{"formula": "CaCu6Ge2", "sg": "P4/mmm", "xc": "r²SCAN", "product of resistivity and electron mean free path along the least favourable axis [×10⁻¹⁶ Ω m²]": 17.4}
{"formula": "Ni3CuGe2", "sg": "Imma", "xc": "r²SCAN", "product of resistivity and electron mean free path along the least favourable axis [×10⁻¹⁶ Ω m²]": 12.8}
{"formula": "AlB2-type VB2", "xc": "r²SCAN", "product of resistivity and electron mean free path along the least favourable axis [×10⁻¹⁶ Ω m²]": 7.98}
{"formula": "Ba2Pt4InGa3", "sg": "P-4m2", "xc": "r²SCAN", "product of resistivity and electron mean free path along the least favourable axis [×10⁻¹⁶ Ω m²]": 36.6}
{"formula": "ScPd3Ga2", "sg": "P-3m1", "xc": "r²SCAN", "product of resistivity and electron mean free path along the least favourable axis [×10⁻¹⁶ Ω m²]": 16.4}
{"formula": "V2FeNiIr2Al2", "sg": "P-4m2", "xc": "r²SCAN", "product of resistivity and electron mean free path along the least favourable axis [×10⁻¹⁶ Ω m²]": 22.0, "current spin polarization [%]": 3}
{"formula": "Pd7Cu2Ag3", "sg": "Fmmm", "xc": "r²SCAN", "product of resistivity and electron mean free path along the least favourable axis [×10⁻¹⁶ Ω m²]": 16.3}
{"formula": "ordered Hf0.75Zr0.25Nb2", "sg": "R3m", "xc": "r²SCAN", "product of resistivity and electron mean free path along the least favourable axis [×10⁻¹⁶ Ω m²]": 9.40, "current spin polarization [%]": -8}
{"formula": "LaAgAu4Ga2", "sg": "R-3m", "xc": "r²SCAN", "product of resistivity and electron mean free path along the least favourable axis [×10⁻¹⁶ Ω m²]": 43.6}
{"formula": "Ca2Zn3Al5", "sg": "Ibam", "xc": "r²SCAN", "product of resistivity and electron mean free path along the least favourable axis [×10⁻¹⁶ Ω m²]": 25.6}
{"formula": "Mg5IrAg", "sg": "P4/mmm", "xc": "r²SCAN", "product of resistivity and electron mean free path along the least favourable axis [×10⁻¹⁶ Ω m²]": 15.8}
{"formula": "Sc2NSe", "sg": "R-3m", "xc": "r²SCAN", "product of resistivity and electron mean free path along the least favourable axis [×10⁻¹⁶ Ω m²]": 41.1}
{"formula": "Sr3AuGa", "sg": "C2/m", "xc": "r²SCAN", "product of resistivity and electron mean free path along the least favourable axis [×10⁻¹⁶ Ω m²]": 38.6, "current spin polarization [%]": -2}
{"formula": "YMg2Pt2", "sg": "Cmc21", "xc": "r²SCAN", "product of resistivity and electron mean free path along the least favourable axis [×10⁻¹⁶ Ω m²]": 21.2}
{"formula": "Sc2AuAl", "sg": "P4/mmm", "xc": "r²SCAN", "product of resistivity and electron mean free path along the least favourable axis [×10⁻¹⁶ Ω m²]": 17.8}
{"formula": "Y4Sb2AsTe", "sg": "P2/m", "xc": "r2SCAN+rVV10", "product of resistivity and electron mean free path along the least favourable axis [×10⁻¹⁶ Ω m²]": 30.4}